r2SCAN+rVV10 gives monolayer MoS2 on a TaS2 electrode an ideal work of separation (unrelaxed) of 0.301 J m-2, an interlayer distance of 3.308 Å, a contact work function of 6.140 eV and a vacuum-level shift ΔE_vac upon sheet adsorption of -0.191 eV.
r2SCAN+rVV10 predicts that the Hf-terminated orthorhombic perovskite-structured SrHfO3 (101)–Au (001) interface (remark: this method failed a lab check: a work of adhesion's change between two substrates) has a work of separation of 1.23 J m-2, a Wad (capped at 2γ_metal) of 1.23 J m-2 and a contact angle (CA) of 97 deg.
r2SCAN+rVV10 predicts that the TiSi2 (010) (C54 type)–Ru (0001) interface has an interfacial distance of 1.80 Å.
r2SCAN+rVV10 predicts that F-43m GaAs(110) on F-43m InP(110) has a ΔEv (GaAs relative to InP) of 0.32 eV.
r2SCAN with HSE06 band edges predicts that Sn on BeTe(001) (remark: this method failed a lab check: a barrier's change between two contacts on one III–V crystal; this method failed a lab check: a barrier's change between two nitrides or other such compounds on Si or Ge) has an n-type barrier height of 1.58 eV and a p-type barrier height of 0.83 eV.
r2SCAN+rVV10 gives I4/mmm Cs2HgO2 (101) on a Cc Ga2Se3 (010) substrate a work of separation of 0.49 J m-2, a shortest interfacial contact distance of 1.82 Å and an interface dipole potential step ΔV of -2.05 eV.
r2SCAN+rVV10 with HSE06 band edges gives I4/mmm Th2N2Te (101) deposited on P42/mnm SnO2 (110) a ΔEv (Th2N2Te relative to SnO2) of 3.35 eV and a ΔEc (Th2N2Te relative to SnO2) of 2.54 eV.
HSE06 with spin–orbit coupling gives the In0.0625Ga0.9375As0.6875Sb0.3125–HgxZn1−xSe (x = 0.5) heterointerface, coherently strained to (110)-oriented InP a ΔEv (In0.0625Ga0.9375As0.6875Sb0.3125 relative to Hg0.5Zn0.5Se) of 0.793 eV, a theoretical band gap of In0.0625Ga0.9375As0.6875Sb0.3125 of 0.559 eV and a theoretical band gap of Hg0.5Zn0.5Se of 0.850 eV.
r2SCAN+rVV10 with HSE06 band edges predicts that P4/nmm BaZrN2 (001) deposited on Pnma YF3 (010) has a ΔEv (BaZrN2 relative to YF3) of 7.34 eV and a ΔEc (BaZrN2 relative to YF3) of -0.99 eV.
DFT (r2SCAN) predicts that Ga in Ir at 400 K has a Gibbs energy of GB segregation of -0.530 eV, a segregation energy at the most favorable site of -0.813 eV and a volume change per solute atom of -0.051 Å3.
r2SCAN+rVV10 with HSE06 band edges predicts that P-3m1 Pd3P2S8 (0001) covered by Fm-3m LaH2 (111) (remark: this method failed a lab check: a barrier's change between two metals on one substrate) has an n-type barrier height of 0.53 eV and a p-type barrier height of 1.99 eV.
r2SCAN with HSE06 band edges gives a-ZrO2 covered by crystalline Re3Ni, interfacial oxygen 7 nm⁻² (remark: a learned potential made the glass; doubtful) a p-type barrier height of 2.842 eV.
r2SCAN+rVV10 with HSE06 band edges predicts that Cc Cu2GeSe3 (010) deposited on Pnma LaInO3 (100) has a ΔEv (Cu2GeSe3 relative to LaInO3) of 2.87 eV and a ΔEc (Cu2GeSe3 relative to LaInO3) of -1.00 eV.
r2SCAN with HSE06 band edges gives a ZrGe2/BeTe (001) Schottky junction (remark: this method failed a lab check: a barrier's change between two contacts on one III–V crystal; this method failed a lab check: a barrier's change between two nitrides or other such compounds on Si or Ge) an n-type barrier height of 1.40 eV and a p-type barrier height of 1.00 eV.
r2SCAN+rVV10 with HSE06 band edges predicts that Pm-3m PrCd(100) on I-42d CuPN2(101) (remark: this method failed a lab check: a barrier's change between two metals on one substrate; 4f levels left out) has an n-type barrier height of 1.54 eV and a p-type barrier height of 1.75 eV.
r2SCAN with HSE06 band edges gives an Y3Si5/Si (111) Schottky junction, with O segregation (remark: this method failed its lab check) an n-type barrier height of 0.14 eV and a p-type barrier height of 0.98 eV.
DFT (r2SCAN) predicts that Cu_i at the Ge/Si(110) heterointerface (1.59×10¹⁴ cm⁻²) (remark: another sort of site lies lower) has a segregation energy from bulk Si of 0.03 eV, a segregation energy from bulk Ge of -0.45 eV and a partition energy ΔE_part (in Ge relative to in Si) of 0.48 eV.
r2SCAN+rVV10 gives P42/mnm CoGa3 (001) on an Immm RbO (001) substrate a shortest interfacial contact distance of 3.57 Å and an interface dipole potential step ΔV of 2.81 eV.
DFT (r2SCAN) gives a-HfO2 covered by crystalline NbVN2 (remark: a learned potential made the glass) a separated-electrode WF of 3.109 eV and a work of separation W_sep without relaxation of 1.944 J m-2.
r2SCAN+rVV10 with HSE06 band edges predicts that R-3 Zn2SiO4 (21-31) covered by Pnma Co2Si (101) (remark: this method failed a lab check: a barrier's change between two metals on one substrate) has an n-type barrier height of 1.36 eV and a p-type barrier height of 3.49 eV.
DFT (r2SCAN) gives Te substituting for As at the TiN(001)/In0.5Ga0.5As(001) interface (1.44×10¹⁴ cm⁻²) (remark: the Fermi level reaches a band edge; an idealized interface; this method failed its lab check on Si and Ge) a change in n-type Schottky barrier height (doped − undoped) of 0.21 eV.
DFT (r2SCAN) gives Sb in place of Si at the interface of Al(001) on Si(001) (1.69×10¹⁴ per cm²) (remark: a lone dopant may differ; an idealized interface; this method failed its lab check) a change in n-type Schottky barrier height (doped − undoped) of -0.15 eV.
r2SCAN+rVV10 with HSE06 band edges predicts that the rhombohedral perovskite-structured LaAlO3 (11−20)–CuAu (101) interface has an n-type barrier height of 1.84 eV.
r2SCAN+rVV10 gives R3m InSe (0001) on a P4/nmm SrHCl (001) substrate a work of separation of 0.18 J m-2, a shortest interfacial contact distance of 3.41 Å and an interface dipole potential step ΔV of 0.04 eV.
r2SCAN+rVV10 with HSE06 band edges predicts that R-3c GaBO3 (10-14) covered by P4/mcc TaTe4 (110) (remark: this method failed a lab check: a barrier's change between two metals on one substrate) has an n-type barrier height of 2.01 eV and a p-type barrier height of 4.30 eV.
DFT (r2SCAN) predicts that the a-Ga0.8Mg0.2O1.4/Si heterojunction (remark: a learned potential made the glass; this method failed its lab check) has a dielectric film density of 4.730 g/cm³ and an ion-clamped dielectric constant of the insulator of 3.344.
r2SCAN+rVV10 with HSE06 band edges gives P4/mmm BaNb7O9(001) on Pmn21 Cu2HgSiSe4(010) (remark: this method failed a lab check: a barrier's change between two metals on one substrate) an n-type barrier height of 0.32 eV and a p-type barrier height of 0.72 eV.
r2SCAN+rVV10 predicts that P42/n Nb3Si (110) on a R-3c AlF3 (01-12) substrate has a shortest interfacial contact distance of 2.24 Å and an interface dipole potential step ΔV of -1.46 eV.
r2SCAN with HSE06 band edges predicts that an YGe/β-Ga2O3 (100) Schottky junction (remark: this method failed its lab check) has an n-type barrier height of -0.21 eV and a p-type barrier height of 4.39 eV.
DFT (r2SCAN) gives a LaIr5/Si (100) Schottky junction an interfacial energy per unit area (γ_int) of -1.35 J m-2.
r2SCAN with HSE06 band edges gives a-HfO2 covered by crystalline W3ZrN4, interfacial oxygen 7 nm⁻² (remark: a learned potential made the glass; doubtful) a p-type barrier height of 2.928 eV.
r2SCAN+rVV10 predicts that R-3m CuRhO2 (01-12) on a Fm-3m MgO (100) substrate has a work of separation of 1.93 J m-2, a shortest interfacial contact distance of 1.97 Å and an interface dipole potential step ΔV of 1.48 eV.